Calculated properties

With rev-vdW-DF2, we obtain for a sheet of BN (space group Fmm2) (1 layer) a cleavage energy of 0.34 J/m².
With PBE, we obtain for a 2D sheet of WSSe (space group P-3m1, No. 164) (1-layer-thick film) (remark: doubtful: it includes the strain energy of another functional's geometry) a cleavage energy of -0.13 J/m².
With PET-OMat-S+D3(BJ) (machine-learned potential), we obtain for a 2D sheet of BiSbS3 (space group C2/m, No. 12) (1-layer-thick film) a cleavage energy of 0.33 J/m².
With MACE-MPA-0+D3(BJ) (machine-learned potential), we obtain for a sheet of HfSnS2Se2 (space group P2/m) (2 layers) a cleavage energy of 0.42 J/m².